Computed values

| Formula | System | Method | Remark | Solute segregation energy, referenced to a substitutional site in bulk Ta (negative values favour segregation) [eV] |
|---|---|---|---|---|
| Cu segregated at the Σ5 (310)[001] symmetric tilt grain boundary in bcc Ta | substituting for Ta 0.8 Å from the boundary plane, one solute atom per 1.04 nm² | r2SCAN | this method missed its lab check | -0.81 |